Simulation summary

| Crystal | Space group | Case | Method | Surface energy [J m⁻²] |
|---|---|---|---|---|
| Ba1 O6 Ru2 | P-31m | (10-11) face | r²SCAN | 0.8 |
| Ca1 In1 Li1 Pb1 Se4 | Imma | (100) face | r²SCAN | 0.4 |
| Ag2 Br4 Hg1 | Cmmm | (041) face | r2SCAN+rVV10 | 0.3 |
| La1 Pt1 Si2 | Cmcm | (131) face | r²SCAN | 1.3 |